DFT results

hexagonal Si3N4(10-10)/AuI(001) by r2SCAN+rVV10 with HSE06 band edges -> valence offset (film less substrate) -1.36 eV, conduction offset (film less substrate) 2.32 eV
Fm-3m PaN(100) on P4/mmm FePt(001) by r2SCAN+rVV10 -> work of separation 3.64 J/m², shortest distance across 2.66 Å, contact potential -2.40 eV
LaTe(100) contact to BPO4(100) by r2SCAN+rVV10 with HSE06 band edges (remark: this method failed a lab check: a barrier's change between two metals on one substrate) -> electron barrier 2.26 eV, hole barrier 7.37 eV
Ta in Cu at 450 K by r2SCAN meta-GGA -> free energy of segregation to grain boundaries -0.616 eV, segregation energy at the deepest site -0.716 eV, volume added per dissolved atom 7.86 Å³
MgF2(110)/LiAlGe(110) by r2SCAN+rVV10 -> work of separation 0.482 J/m², shortest distance across 1.82 Å, interface dipole 0.119 eV
LaTaO4(001)/CoF2(100), fit 2 by r2SCAN+rVV10 with HSE06 band edges -> valence offset (film less substrate) -1.22 eV, conduction offset (film less substrate) -1.19 eV
HgCdTe2(001) [zincblende (100)]/MgSb2O6(100) by r2SCAN+rVV10 -> work of separation 0.497 J/m², shortest distance across 2.73 Å, interface dipole -0.933 eV
La2CdO4 (space group Pnma, orthorhombic) by a fit to the RPA's screening (on r2SCAN's bands) -> inverse range of the screening 1.31 Å⁻¹
Bi2GeO5(100)/Cu2ZnGeS4(001) by r2SCAN+rVV10 -> work of separation 0.690 J/m², shortest distance across 1.96 Å, interface dipole -0.182 eV
BaI2(100)/SrMoO4(001) by r2SCAN+rVV10 with HSE06 band edges -> valence offset (film less substrate) 2.50 eV, conduction offset (film less substrate) 1.21 eV
Pm-3m SrTiO3(100) on Fdd2 PtF4(010) by r2SCAN+rVV10 -> shortest distance across 2.51 Å
Cu3Ga in contact with HfO2 by r2SCAN meta-GGA (remark: a learned potential made the glass) -> work function of the parted electrode 4.33 eV, unrelaxed work of separation 1.00 J/m²
I4/mmm HfH2(101) on I41/amd Sn(110), fit 2 by r2SCAN+rVV10 -> work of separation 1.62 J/m², shortest distance across 2.43 Å, contact potential -0.773 eV
MgS(100)/NbRuSb(110) by r2SCAN+rVV10 -> work of separation 1.11 J/m², shortest distance across 2.56 Å, interface dipole -0.745 eV
Ta3B2(111)/BeAl2O4(100) by r2SCAN+rVV10 (remark: this method failed a lab check: work of separation) -> work of separation 3.00 J/m²
Zn3Sn in contact with HfO2 by r2SCAN with HSE06 band edges (remark: a learned potential made the glass; doubtful) -> hole barrier 3.89 eV